DFT results

At the r2SCAN level, Ce1 Ru1 Si1 (P4/nmm, tetragonal) shows a ρ × λ (worst axis) of 16.7 ×10⁻¹⁶ Ω m² and a spin polarization of the current of -28 %.
At the r2SCAN level, Ge4 Mo3 Y2 (Pnma, orthorhombic) shows a cell volume per atom of 18 Å3/atom.
According to r2SCAN, Au3 Ra4 (C2/m, monoclinic) has a N(E<sub>F</sub>) of 0.57 per eV per atom.
At the r2SCAN level, Ce2 Li1 Na3 S6 (C2/m, monoclinic) shows a Ce 5d orbital occupancy per atom of 2.2, a Ce 4f orbital occupancy per atom of 1.0, an occupied Ce 4f band centre relative to the VBM of -0.44 eV, a S 3p orbital occupancy per atom of 4.8 and an occupied S 3p band centre relative to the VBM of -1.05 eV.
According to r2SCAN, SrCo2Si (P63/mmc) has a magnitude of e²qQ/h at the Co site of 43.7 MHz, a frequency of the uppermost Co NQR line of 9.36 MHz, a main component V<sub>zz</sub> of the EFG tensor at Si of 5.14 ×10²¹ V/m² and a quadrupole asymmetry parameter for silicon of 0.00.
At the r2SCAN level, Au2 Rh1 Zn4 (I4/mmm, tetragonal) shows a ρ × λ (worst axis) of 9.78 ×10⁻¹⁶ Ω m².
At the r2SCAN+rVV10 shifted to the HSE06 gap level, SrBi2Te4 (R-3m) shows a long-wavelength refractive index of 3.75, a high-frequency dielectric constant of 14.1, an index of refraction at 589 nm of 4.98, a double refraction at long wavelengths of 0.247, a birefringence (λ = 589 nm) of 0.673 and a direct absorption onset at α = 1 μm⁻¹ of 1.38 eV.
At the r2SCAN+rVV10 level, CaGe3Cl8 (Cm) shows an energy separation between the two highest valence bands of 0.27 eV.
At the r2SCAN+rVV10 level, C<sub>15</sub>H<sub>15</sub>Br<sub>2</sub>Cu<sub>2</sub>N<sub>3</sub>O<sub>3</sub> (P-1, triclinic) shows a C 2p orbital occupancy per atom of 2.4, an occupied C 2p band centre relative to the VBM of -6.62 eV, an O 2p orbital occupancy per atom of 4.0, an occupied O 2p band centre relative to the VBM of -6.23 eV, a Br 4p orbital occupancy per atom of 5.6 and an occupied Br 4p band centre relative to the VBM of -2.69 eV.
At the r2SCAN+rVV10 level, stibioclaudetite (SbAsO3) (P21/c) shows an effective mass of electrons in the layer plane of 1.1 mₑ, a DOS effective mass m<sub>d</sub>* of the conduction band of 1.6 mₑ, a conduction-band effective DOS at 300 K of 5.3e+19 per cm³, a spacing of the two lowest CBs of 0.08 eV, an effective mass (holes) of 3.4 mₑ and an effective hole mass in the layer plane of 4.7 mₑ.
According to r2SCAN, Cu2 Hf3 In2 Se8 (C2/m, monoclinic) has a cell volume per atom of 24 Å3/atom.
According to r2SCAN+rVV10, Gd3 I3 Si1 (I4<sub>1</sub>32, cubic) has an elastic constant C<sub>11</sub> of 88.8 GPa, an elastic constant C<sub>12</sub> of 10.8 GPa and an elastic constant C<sub>44</sub> of 18.1 GPa.
According to r2SCAN, TlHgIrF6 (P-31c) has a mean Bader atomic volume of thallium of 31.7 Å3, a mean Bader atomic volume of mercury of 21.6 Å3, a mean Bader atomic volume of iridium of 14.2 Å3 and a mean Bader atomic volume of fluorine of 15.6 Å3.
According to r2SCAN, Nb1 Ta2 V1 (P4/mmm, tetragonal) has a bare conduction-electron plasma energy E<sub>p</sub> of 5.39 eV, a minimum unscreened plasma energy over polarizations of 4.75 eV, a lowest plasmon energy ħω_pl of 14.20 eV, a negative of the ratio of the real to the imaginary part of the permittivity at 633 nm of 0.12, an α<sub>s</sub> (opaque sample) of 35 % and a visible transmittance T<sub>vis</sub> at a film thickness of 10 nm of 24 %.
At the r2SCAN level, Ca3 N6 Nb1 Zr2 (C2/m, monoclinic) shows a formation enthalpy of -1.6 eV per atom.
At the r2SCAN + spin-orbit coupling level, BaSn2S3 (Pm) shows a bandgap (r2SCAN, SOC included) of 0.97 eV.
According to r2SCAN, Ag1 Ir1 Mg2 (P4/mmm, tetragonal) has a shortest Mg–Ag distance of 2.75 Å and a shortest Mg–Ir distance of 2.75 Å.
At the r2SCAN level, B1 Co1 Ir2 Sc1 (P4/mmm, tetragonal) shows a CIELAB lightness L* of 76, a color coordinate a* of -4, a color parameter b* of -4 and a C* value in CIELAB color space of 6.
At the r2SCAN level, Pd1 Sc1 Y2 (P4/mmm, tetragonal) shows a m(Y) of 0.16 μ_B and a m(Sc) of 0.80 μ_B.
At the r2SCAN+rVV10 shifted to the HSE06 gap level, Co1 Cs1 S3 Y1 (Cmcm, orthorhombic) shows a long-wavelength refractive index of 2.18, a high-frequency dielectric constant of 4.77, an index of refraction at 589 nm of 2.33, a double refraction at long wavelengths of 0.220, a birefringence (λ = 589 nm) of 0.338 and a direct absorption onset at α = 1 μm⁻¹ of 2.57 eV.
According to r2SCAN+U, Ca3 Eu1 O12 V4 (Pm, monoclinic) has a shortest V–O distance of 1.86 Å, a shortest Ca–O distance of 2.32 Å and a shortest Eu–O distance of 2.36 Å.
At the r2SCAN level, orthorhombic CaHfO3 (Pnma) shows a CBM effective mass of 0.95 mₑ.
At the r2SCAN level, La1 P1 Rh2 (Cmcm, orthorhombic) shows an interband ε<sub>2</sub> averaged over 800–2500 nm of 29.
According to r2SCAN, Ga1 Pt2 Rh1 Sn2 Y3 (Amm2, orthorhombic) has a N(E<sub>F</sub>) of 0.46 per eV per atom.